Task: estimate the r²SCAN+U result for BiMn₂O₂(PO₄) (Pnma).
Answer: volume per atom 13.2 Å³/atom

Q: What does PBEsol give for Hf₃RuRh₄ (Pbam)?
A: The shear elastic modulus is 77 GPa and the modulus of elasticity in tension is 206 GPa.

Task: estimate the r²SCAN result for Zr₃Mn₄Si₄ (Immm).
Answer: mass density 5.87 g cm⁻³, signed distance to the hull of all other phases (positive above) 33 meV/atom, energy of cohesion 5.09 eV/atom and DOS(E_F) 0.40 per eV per atom

Q: What does HSE06, with r²SCAN's spin-orbit correction give for GeTe₂ (germanium ditelluride) (I-42d)?
A: The theoretical energy gap of the cell's light-absorbing material is 0.62 eV.
In experiments on GeTe2 (amorphous), the optical gap is 0.85 eV (film, as-deposited, 100 nm thick, Tauc plot).

Task: estimate the AFQMC on cohesion (against r²SCAN+rVV10) result for LiAlGeS₄ (I-4).
Answer: ΔE_coh (AFQMC − DFT) -0.01 eV/atom

Task: estimate the HSE06 result for Tl2MoF5 (C2/c).
Answer: E_form -2.21 eV/atom

Task: estimate the r²SCAN result for OsSi2 (Cmce).
Answer: net magnetic moment μ 0.00 μB per atom

Q: What does AFQMC on the volume (with the RPA's size correction) give for Ba₂O(SeO₄) (C2/m)?
A: The V_AFQMC is 18.30 Å³/atom, the auxiliary-field quantum Monte Carlo correction to the volume is -2.1 % and the bulk modulus from auxiliary-field quantum Monte Carlo is 33.9 GPa.

Task: estimate the the RPA on formation and cohesion (on r²SCAN's orbitals) result for CuGaSnS4 (Imma).
Answer: cohesive energy in the random-phase approximation 3.50 eV/atom

Q: What does AFQMC on cohesion (with the RPA's size correction) give for AgAsO₂ (C2)?
A: The auxiliary-field QMC cohesive energy E_coh is 3.75 eV/atom and the relative correlation contribution to the cohesive energy is 57 %.

Q: What does r²SCAN give for Ti5TaN6 (P63/mmc)?
A: The net magnetic moment μ is 0.00 μB per atom.

Task: estimate the HSE06+D3 result for AgBSe2 (I-42d).
Answer: theoretical minimum direct band gap 2.46 eV, mass density 6.29 g cm⁻³ and signed distance to the hull of all other phases (positive above) 30 meV/atom

Q: What does a fit to the RPA's screening (on r²SCAN's bands) give for SiBr₂Cl₂ (dibromodichlorosilane) (C2/c)?
A: The screening parameter is 1.22 Å⁻¹.

Task: estimate the r²SCAN result for NiTiTeO₆ (P4₂nm).
Answer: net magnetic moment μ 0.00 μB per atom

Task: estimate the r²SCAN result for a (110) slab of half-Heusler ScNiSb (F-43m) (no spin).
Answer: ionization energy 3.90 eV

Q: What does r²SCAN give for Dy₃Ni₂Ga₃ (Cmcm)?
A: The volume per atom is 19.2 Å³/atom.